Calculated properties

r2SCAN+rVV10 predicts that Ag substituting for Ni in Ti2Pt2NiCuAl2 [P-4m2] (1 in 4) has a DOS near E_F (about ±0.4 eV) of 0.533 states/eV per atom.

SCAN+rVV10 gives a Sn-on-Al substitution in Cu2ZnAlSe4 (copper zinc aluminum selenide) [I-42m, tetragonal] (1 out of 4) a DOS near E_F (about ±0.4 eV) of 0.453 states/eV per atom.

AM05 predicts that a Ga-on-Ge substitution in Co6BGe2 [P-62m, hexagonal] (1 out of 6) has a DOS near E_F (about ±0.4 eV) of 1.260 states/eV per atom, a spin polarization near the Fermi level of -57.27 %, a net spin magnetization integrated over the cell of 17.49 μ_B and a largest atomic spin magnetic moment of 1.101 μ_B.

vdW-DF3-opt2 gives Ti5Ta5W2 [C2/m] a DOS near E_F (about ±0.4 eV) of 1.378 states/eV per atom.

TM predicts that the Yb-Gd-Cu compound YbGdCu4 [I-4m2, tetragonal] (remark: 4f moments left out) has a DOS near E_F (about ±0.4 eV) of 0.733 states/eV per atom, a spin polarization near the Fermi level of -6.70 % and a largest atomic spin magnetic moment of 6.838 μ_B.

r2SCAN+D3(BJ) gives an I-on-Se substitution (site 2 of 5) in Ti2Sn3Se10 (titanium tin selenide) [P-1, triclinic] (1 out of 20) a DOS near E_F (about ±0.4 eV) of 0.163 states/eV per atom.

PBEsol+D3(BJ) gives Bi substituting for Si (site 2 of 2) in Ge9Si2C [P3m1] (1 in 6) a DOS near E_F (about ±0.4 eV) of 0.148 states/eV per atom.

vdW-DF3-opt2 predicts that a Li-on-Fe substitution in FeSi2 (iron disilicide) [P4/mmm, tetragonal] (1 out of 8) has a DOS near E_F (about ±0.4 eV) of 0.375 states/eV per atom.

TASK gives a neutral vacancy on the C sublattice (next to 6 Mo) in CrMo3C2N2 [P3m1, trigonal] (calculated in a cell of 32 atoms) a DOS near E_F (about ±0.4 eV) of 0.416 states/eV per atom.

PBEsol predicts that Ca4Cu [Cc] has a DOS near E_F (about ±0.4 eV) of 0.958 states/eV per atom.

MS0 gives a Pb-on-Ti substitution (site 2 of 4) in Ti4CrCN4 [R3m, rhombohedral] (1 out of 16) a DOS near E_F (about ±0.4 eV) of 0.330 states/eV per atom, a spin polarization near the Fermi level of -7.50 %, a net spin magnetization integrated over the cell of 9.791 μ_B and a largest atomic spin magnetic moment of 2.605 μ_B.

HSE06 predicts that a Cu-on-Ag substitution in Pt-Ag compound Pt3Ag [P-6m2, hexagonal] (1 out of 9) has a DOS near E_F (about ±0.4 eV) of 0.682 states/eV per atom.

r2SCAN predicts that the Ni-Au-Sn compound NiAu4Sn10 [R-3m, rhombohedral] has a DOS near E_F (about ±0.4 eV) of 0.436 states/eV per atom.

MGGAC gives Ti4O5 (titanium oxide) [I4/m, tetragonal] a DOS near E_F (about ±0.4 eV) of 0.481 states/eV per atom.

r2SCAN+rVV10 gives Fe3Al2Ge (iron aluminum germanide) [P63/mmc, hexagonal] a DOS near E_F (about ±0.4 eV) of 0.471 states/eV per atom, a spin polarization near the Fermi level of -15.67 % and a largest atomic spin magnetic moment of 2.095 μ_B.

BEEF-vdW gives a neutral vacancy on the Mg sublattice (9-fold site) in Mg4Ga2N (magnesium gallium nitride) [I41/amd, tetragonal] (calculated in a cell of 28 atoms) a DOS near E_F (about ±0.4 eV) of 0.259 states/eV per atom.